Computed values

| Formula | Symmetry | Functional | Remark | Result |
|---|---|---|---|---|
| Ag3MnF7 | Cm, no. 8 | DFT-PBEsol | - | elastic Debye temperature θD 189.1 K |
| Cd3Zn2Te5 | Cm | DFT-PBEsol | - | elastic Debye temperature θD 182.0 K; hole effective mass mh* harmonically averaged over directions 0.163 mₑ |
| V3W6Cr2 | C2/m, no. 12 | DFT-PBEsol | - | elastic Debye temperature θD 397.8 K |
| VMnFeAl | F-43m, no. 216 | DFT-PBEsol | - | elastic Debye temperature θD 631.6 K |
| Sc2Ag3Ga2 | Cmmm | DFT-PBEsol | - | elastic Debye temperature θD 296.8 K |
| In3AlP2As2 | Fmm2, no. 42 | DFT-PBEsol | - | elastic Debye temperature θD 293.7 K |
| Pt4AuSn | P21/m | DFT-PBEsol | - | elastic Debye temperature θD 213.7 K |
| Cd2Zn3S2Se3 | R3m, no. 160 | DFT-PBEsol | - | elastic Debye temperature θD 247.4 K |
| CuAg3Ge4P4S4 | R3m, no. 160 | PET-MAD-S 1.6 (machine-learned potential) | - | elastic Debye temperature θD 305.8 K |
| ZnAlPS | R3m, no. 160 | DFT-PBEsol | - | elastic Debye temperature θD 433.2 K |
| Cu3AgBi2O6 | P21/c, no. 14 | DFT-PBEsol | - | elastic Debye temperature θD 231.1 K |
| Rb4RhO4 | C2/m, no. 12 | MACE-MPA-0 (machine-learned potential) | - | elastic Debye temperature θD 207.6 K |
| La6As2S | C2/m, no. 12 | SevenNet-l3i5 (machine-learned potential) | doubtful: it relaxed to a cell whose proportions differ from the given one's by over 8% | elastic Debye temperature θD 161.2 K |
| Ge5C3 | I-42m, no. 121 | DFT (r2SCAN) | - | elastic Debye temperature θD 600.8 K |
| Ta6Cr5Mn | Immm, no. 71 | DFT-PBEsol | - | elastic Debye temperature θD 342.2 K |
| ZrHf3TaCo | Imm2, no. 44 | SevenNet-0 (machine-learned potential) | - | elastic Debye temperature θD 119.6 K |
| Cs8S2TeSe | C2/m, no. 12 | DFT (r2SCAN) | - | elastic Debye temperature θD 103.6 K |
| CoPtB2 | C2/m | PET-OMat-S (machine-learned potential) | - | elastic Debye temperature θD 306.1 K |
| YNiIn2 | Cmcm, no. 63 | hybrid DFT (HSE06) | - | elastic Debye temperature θD 293.2 K |
| Fr2Te3 | Cmc21, no. 36 | DFT-PBEsol | - | elastic Debye temperature θD 107.4 K |
| BaLa3 | R-3m, no. 166 | DFT-PBEsol | - | elastic Debye temperature θD 148.1 K |
| Nb2WSi6 | C222, no. 21 | DFT (r2SCAN) | - | elastic Debye temperature θD 647.5 K |
| RuCoAl2 | Cmmm, no. 65 | DFT (r2SCAN) | - | elastic Debye temperature θD 600.4 K |
| TiVCrMn | P4mm, no. 99 | DFT-PBEsol | - | elastic Debye temperature θD 492.8 K |